DFT results

- MoReS3Se (space group P3m1, #156), under uniaxial strain of +3% in the [1-100] direction: PBE+D3(BJ) computed energy gap 0.0 eV
- tetragonal WSi2 (space group I4/mmm): MACE-MPA-0 (machine-learned potential) formation energy per atom -0.4 eV/atom [experimental value: formation enthalpy -92.9 kJ/mol (tetragonal)]
- ScIrSi3 (space group I4mm, #107): DFT (PBE) (remark: without LO-TO splitting) highest optical phonon frequency at Γ 447 1/cm
- YSc2N3 (space group P-3m1), +2% uniaxial strain along [0001]: DFT (PBE) computed energy gap 0.0 eV
- rhombohedral B13C2: RPBE average volume per atom 8 A^3/atom
- Cu3NbSe3S (space group R3m, #160), -1% (11-20) biaxial strain: r2SCAN meta-GGA (remark: doubtful) CBM effective mass 1.07 m_e
- SrCaTi2O6 (space group I-42m, #121), shear strain of +4.5% between the [100] and [001] directions: r2SCAN+D3(BJ) computed energy gap 2.7 eV
- ScLuO3 (space group R-3): r2SCAN meta-GGA energy relative to the ordered R32 structure -7.315 meV atom⁻¹
- BaSrZrTiO6 (space group P42/m, #84): DFT (PBEsol) energy relative to the ordered I-4 structure -0.256 meV atom⁻¹
- HfW5N6 (space group P-6m2, #187): PET-OMat-S (machine-learned potential) (remark: without LO-TO splitting) highest optical phonon frequency at Γ 616 1/cm
- InScAl2N4 (space group Pmm2, #25): DFT (PBE) average volume per atom 12 A^3/atom
- Mg2CdV2O8 (space group P21/c, #14): PBE+U unit cell dimension a 5.451 Å, unit-cell edge length b 8.840 Å, length of lattice vector c 9.393 Å, lattice parameter β (conventional cell) 119.5 degrees